PBEsol predicts that Ga<sub>2</sub>GeO<sub>7</sub>Si (Cm) has a CBM effective mass of 0.32 mₑ. PBEsol gives the C<sub>2</sub>SiZr (10-10) surface (P6<sub>3</sub>mc) (film 8.5 angstroms in thickness) a calculated direct band gap of 0.465 eV. PBEsol predicts that the silver selenide (100) surface (Cmcm) (film 6.9 angstroms in thickness) has a mean nearest-neighbour distance of 2.538 Å, a film thickness t from the outermost nuclear positions of 5.181 Å and a separation of the closest pair of atoms of 2.500 Å. PBEsol predicts that the B20 manganese monosilicide (001) surface (film 6.7 angstroms in thickness) has a work function φ of 4.37 eV. PBEsol gives the silicon carbide (010) surface (Cm) (film 4.3 angstroms in thickness) an IP of 4.80 eV. As measured, SiC (phase not stated) has an ionisation energy of 6.46 eV (p-type; sum of electron affinity and band gap). r2SCAN predicts that the B1 thorium monoantimonide (001) surface (film 9.4 angstroms in thickness) has a mean nearest-neighbour distance of 3.103 Å, a film thickness t from the outermost nuclear positions of 6.747 Å and a separation of the closest pair of atoms of 3.004 Å. PBE gives a (0001) film of Al (about 7 Å thick) a mean density of states in a window of roughly ±0.2 eV centred on E<sub>F</sub> of 0.378 states/eV per atom. PBE gives the cubic indium nitride (110) surface (film 7.1 angstroms in thickness) an IP of 5.26 eV.